{"formula": "clean InP(110) slab", "case": "band of the C-H stretch of CH3 bonded to N (the lower in wavenumber of 2 such; one mode per cell) at the reacting site after the step SiMe3(NMe2) → SiMe3* + NMe2*, in-plane cell area of 1.5 nm²", "xc": "r2SCAN+rVV10", "remark": "the product may have lower forms", "mean internuclear distance r of the bonds taking part in the stretch [Å]": 1.105, "bond-parallel Cartesian force constant k∥ between the two bonded atoms [eV/Å²]": 26.2}
{"formula": "amorphous InGaZnO4 (cooled at 3 K/ps)", "case": "O atom (bonded to 1 In, 1 Ga and 2 Zn; 3.28 Å from the defect) at an O vacancy (charge 0; the missing O was bonded to 2 In and 1 Ga; nearest metals In at 1.4 Å, In at 2.3 Å, Ga at 2.4 Å, In at 3.1 Å and Zn at 3.2 Å)", "xc": "HSE06 on r2SCAN geometries", "remark": "such values missed their lab check; a learned potential made the glass", "NQCC C_Q for ¹⁷O [MHz]": -2.20}